DFT results

## one F atom replacing one O atom in amorphous In-Ga-Zn oxide (In:Ga:Zn atomic ratio 2:1:2), where the host O had bonds of 2.01 Å to Zn and 2.08, 2.19 and 2.24 Å to In, Fermi level at the bottom of the conduction band, with respect to 1/2 F2 and 1/2 O2
DD-PBE0 results
remark: a learned potential made the glass; not checked against measurements; one site in one model
energy of formation for charge state +1: -0.21 eV

## O interstitial in amorphous InGaZnO4, at a site where it rests at charge 0 as a peroxide ion, with O bonded to In at 2.24 Å, In at 2.25 Å, In at 2.30 Å, and O bonded to Ga at 2.09 Å, Ga at 2.32 Å, Fermi level at the conduction band minimum, against ½O2
HSE06 results
remark: a learned potential made the glass; not checked against measurements, and a related check on crystals missed; one site in one model
energy of formation for charge state 0: 1.14 eV
energy of formation for charge state -2: -0.98 eV